Calculations on the reaction CHCHCHCH(CH)O* + O* → CHCHCHCH(C)O* + OH* on Mo(111) with optB88-vdW//rev-vdW-DF2 (remark: not checked against measurements) yield a reaction energy for separately adsorbed reactants and products of -0.07 eV.
Calculations on dissociation of adsorbed AlHBr<sub>2</sub> into AlHBr* and Br* on Al-terminated Al<sub>3</sub>Ti(110) with optB88-vdW//rev-vdW-DF2 (remark: this method puts whole depositions too far uphill) yield a reaction energy for separately adsorbed reactants and products of 0.28 eV.
Calculations on the reaction WCl5 → WCl4* + Cl* (dissociative adsorption) on uncovered Ru(0001) surface (surface supercell of 1.01 nm²) with RPBE//r2SCAN+rVV10 (remark: not checked against measurements; other bonds change too) yield an energy of reaction, from isolated reactants to product of -3.04 eV.
Calculations on the reaction MoO2Cl2 → MoO2Cl* + Cl* at a full inhibitor layer of acetylacetone (enol) (bound by Hacac → C5H7O2* + ½ H2; 2.7 per nm²), less one molecule per cell, on bare Cu(111) (1.48 nm² cell) with optB88-vdW//r2SCAN+rVV10 (remark: not checked against measurements; the inhibitors move aside, over an unknown barrier) yield a ΔE<sub>rxn</sub> (separated reactants → adsorbed products) of -1.84 eV.
Calculations on the IrH(PF<sub>3</sub>)<sub>4</sub> + H → Ir(PF<sub>3</sub>)<sub>4</sub> + H<sub>2</sub> reaction with all species adsorbed on Al/Ir-terminated IrAl(110) with rev-vdW-DF2 (remark: this method puts whole depositions too far uphill) yield a reaction energy for separately adsorbed reactants and products of 0.00 eV.
With rev-vdW-DF2, we obtain for the reaction Ni(CH2CHCH2)(Cp)* → Ni(CH2CHCH2)* + (Cp)* on Al/Ni-terminated NiAl(110) (remark: this method puts whole depositions too far uphill) a reaction energy for separately adsorbed reactants and products of -0.82 eV.
With ωB97M-V//r2SCAN+rVV10 with a CCSD(T) cluster correction, we obtain for the reaction O-H* + Ge2H6 → O-GeH3* + GeH4 on a-Si<sub>2</sub>N<sub>2</sub>O with mixed termination (1.7 NH<sub>2</sub> + 3.4 OH + 3.4 NH per nm²) (supercell area of 1.18 nm²) (remark: not checked against measurements; its edge-sharing tetrahedra may be unusually reactive; one patch of a glass that a learned potential made; the slab has a lower form) a ΔE<sub>rxn</sub> (separated reactants → adsorbed products) of -0.40 eV, an overall energy change of reaction from isolated reactants to isolated products of -0.08 eV and a desorption energy E<sub>des</sub> of the gas-phase product of 0.32 eV.
Calculations on the reaction SnCl2(g) → SnCl2* (addition to dangling bonds; the Sn atom bridges the two sites) at two bonded surface atoms (bare Si and bare Si) on H-covered Si(110) surface, apart from the reacting sites (surface supercell of 1.25 nm²) with RPBE//r2SCAN+rVV10 (remark: not checked against measurements) yield an energy of reaction, from isolated reactants to product of -0.39 eV.
Calculations on the reaction HCl* → Cl* + H* on Si-terminated CoSi2(111) precovered with 16.1 Si per nm² (1.12 nm² cell) with r2SCAN+rVV10//rev-vdW-DF2 (remark: not checked against measurements) yield a reaction energy for separately adsorbed reactants and products of -1.72 eV.
Calculations on the reaction Cl(g) + H* → HCl(g) (abstraction by a radical) at a surface Si atom on H-covered Si(001)-2×1 (2.36 nm² cell) with RPBE//r2SCAN+rVV10 (remark: not checked against measurements; the path is probably at a poor site) yield a reaction energy after desorption of the gaseous product, relative to the separated reactants of -1.13 eV, an energy of reaction from isolated reactants to adsorbed products, before any product desorbs of -1.11 eV and a desorption energy E<sub>des</sub> (gaseous product) of -0.03 eV.
With optB88-vdW//r2SCAN+rVV10, we obtain for the reaction MoOF4 → MoOF3* + F* on amorphous MoO<sub>3</sub> with 4.1 OH/nm² (model of the native oxide on Mo) (supercell area of 1.46 nm²) (remark: not checked against measurements; one patch of a glass that a learned potential made) a ΔE<sub>rxn</sub> (separated reactants → adsorbed products) of -0.75 eV.
With HSE06-D3(BJ)//r2SCAN+rVV10, we obtain for the reaction Ru(tmm)(CO)3 → Ru(tmm)(CO)2* + CO (Ru(tmm)(CO)3 = tricarbonyl(trimethylenemethane)ruthenium) at a full inhibitor layer of CF3COOH (bound by CF3COOH + OH* → C2O2F3* + H2O; 3.4 per nm²) on amorphous SiO2 with 4.1 OH per nm² (1.45 nm² cell) (remark: not checked against measurements; one patch of a glass that a learned potential made; the separated products may be too high; the slab has a lower form) an overall energy change of reaction from isolated reactants to isolated products of 1.94 eV.